Computed values

compound  space group  method  result
CaY3Zn4  P4/mmm  r²SCAN  states at the Fermi level 0.58 per eV per atom
Li$_{2}$SrHfF$_{8}$  I$\bar{4}$, no. 82  r²SCAN  calculated band gap 7.80 eV
CH$_{4}$N$_{8}$O$_{4}$  Pc, no. 7  r²SCAN+rVV10 shifted to the HSE06 gap  onset of direct absorption at 1 per μm 4.17 eV; calculated onset above band gap 0.06 eV; onset of direct absorption at 10 per μm 4.45 eV; direct absorption at 589 nm 0.00 per μm; efficiency of an ideal solar cell 0.5 μm thick by direct absorption 0.0 %
InMoO$_{4}$  C2/c, no. 15  r²SCAN+U  mean electron mass 3.60 m_e